## cubic Sr2ZrFeO6 [Fm-3m]
r²SCAN results
largest spin moment on one atom: 1.756 μB

## Rb3Fe4Ge16 [I4/mmm]
PBE results
largest spin moment on one atom: 0.920 μB